Simulation summary

When the {100}-microfaceted close-packed step (A step) on the (111) surface of CoSi₂ (fluorite structure, unreconstructed, full Si-Co-Si trilayer termination, single-layer step on vicinal (113), terrace width 5.4 Å, most stable edge in PBEsol at midpoint chemical potentials, lowest-coordinated edge atom 5-fold Si, 1 excess Si per period relative to bulk and terraces) is calculated with LDA on rescaled PBEsol geometries (remark: such dipoles came out smaller than the few measured ones), the step dipole per period along the edge (positive values lower the work function) is 0.256 D.
When the [1-11] step on the (110) surface of Mo in Im-3m, #229 (unreconstructed, monatomic step, from vicinal (4 3 -1), terrace width 8.9 Å) is calculated with PBEsol (remark: such dipoles came out smaller than the few measured ones), the step dipole per period along the edge (positive values lower the work function) is 0.161 D.
We ran LDA on rescaled PBEsol geometries on the [001] step on the (110) surface of NiAl in Pm-3m, #221 (stepped (430) surface, 14.2 Å terraces separated by unreconstructed monolayer-high steps, edge termination favored by PBEsol at the middle of the chemical potential range, least coordinated site Al with 8 neighbors, 0.5 Al atoms per period above the bulk-plus-terrace count) (remark: such dipoles came out smaller than the few measured ones) and found that its step dipole per period along the edge (positive values lower the work function) is 0.273 D.